{"compound": "Ag", "system": "thin film exposing the (0001) face, approximately 7 Å thick, with Cu on the outermost Ag sites", "method": "PBEsol", "mean density of states in a window of roughly ±0.2 eV centred on E_F [states/eV per atom]": 0.350}
{"compound": "Zr₂VW₃Si₃", "space_group": "Amm2", "method": "PBE", "remark": "doubtful: it includes the strain energy of another functional's geometry", "excess enthalpy over a mechanical mixture of P6̄2m ZrWSi and P6̄2m VWSi [meV/atom]": 28.52}